Formula, Space group, System, Theory, Remark, Result, experimental value
hexagonal AgCN, P6mm, -, optB86b-vdW, doubtful: it relaxed to a cell whose proportions differ from the given one's by over 8%, formation energy per atom 0.45 eV/atom, "AgCN (trigonal, R3m): formation enthalpy 146 kJ/mol (298 K)"
MgIrZn, Imma, -, SCAN+rVV10, -, N(E) within ~0.2 eV of E_F 0.536 states/eV per atom, -
rhombohedral Ba₂CoIn, R3m, -, DFT (PBEsol), -, N(E) within ~0.2 eV of E_F 1.191 states/eV per atom; average v_F 2.105 10⁵ m/s; elastic stiffness constant C11 26.63 GPa; elastic stiffness constant C12 35.72 GPa; elastic stiffness constant C13 6.58 GPa; elastic stiffness constant C33 16.28 GPa, -
orthorhombic Mo₃Al₂GaSb₃, Fmm2, -, DFT-LDA, -, N(E) within ~0.4 eV of E_F 0.215 states/eV per atom, -
orthorhombic In₂GaBSb₂P₂, Pmm2, -, PET-OMAD-S (machine-learned potential), -, lowest q = 0 optical phonon frequency ν_opt (minus sign if imaginary) 44.05 1/cm, -
rhombohedral InGa₄P₂As₃, R3m, P = 3 GPa, HSE06 hybrid DFT, -, cell length a 3.967 angstrom; c lattice constant 48.69 angstrom; ρ_calc 5.108 g/cm³; average distance from each atom to its closest neighbor 2.394 angstrom; shortest P–neighbor distance in the first coordination shell 2.332 angstrom; largest P–ligand distance in the first coordination shell 2.475 angstrom, -
orthorhombic BePbPAs, I2₁2₁2₁, -, PET-OMat-S (machine-learned potential), -, Hill-averaged shear modulus G_H 34.74 GPa; isotropic Young's modulus in the Voigt–Reuss–Hill (VRH) scheme 87.10 GPa; Hill-averaged Poisson ratio 0.253; isotropic aggregate V_P 4.208 km/s; S-wave velocity of the polycrystalline material 2.418 km/s; elastic-constant Debye temperature T_D 283.2 K, -
tetragonal LiBaScSb₂, I4̄m2, -, HSE06 hybrid DFT, -, m_e* 0.33 m_e, -
tetragonal Pd₅Co, P4/mmm, -, DFT (PBEsol), not the ground state, ρ_calc 11.72 g/cm³; average distance from each atom to its closest neighbor 2.639 angstrom; cell length a 2.700 angstrom; c lattice constant 11.48 angstrom; average of the 12 shortest interatomic distances from the Pd site 2.720 angstrom, -
monoclinic Hf₂Pt₂ZnHg, C2/m, -, DFT-LDA, -, cell volume per atom 16.9 Å³/atom, -
gamma-Ge3N4, Fd-3m, +2% uniaxial strain along [001], DFT-LDA, -, cell volume per atom 9.9 Å³/atom, -
rock-salt GaN, Fm-3m, -, r2SCAN meta-GGA, -, calculated bandgap energy 1.10 eV, "GaN (phase not stated): band gap 3.5 eV (direct, at low temperature)"
orthorhombic Ra₂SO, Imm2, -, DFT (PBEsol), -, cell volume per atom 28.8 Å³/atom, -
orthorhombic Zn₄Al, Cmmm, in the unit cell of Au₄Al, r2SCAN meta-GGA, -, N(E) within ~0.2 eV of E_F 0.294 states/eV per atom; Drude plasma energy ħω_p averaged over directions 8.071 eV; orientation-averaged ρλ product 9.543 10⁻¹⁶ Ω m², -
YSc2GaN, P4/mmm, -, vdW-DF2, -, "N(E) within ~0.2 eV of E_F 0.469 states/eV per atom; Drude plasma energy ħω_p averaged over directions 2.988 eV; bare in-plane plasma frequency ω_p,ab 2.968 eV; ħω_p,c 3.028 eV; orientation-averaged ρλ product 20.18 10⁻¹⁶ Ω m²; (ρλ)_ab 20.25 10⁻¹⁶ Ω m²", -
AgScS2, P3m1, -, PET-OMAD-S (machine-learned potential), without LO-TO splitting, top zone-centre optical mode 353 1/cm, -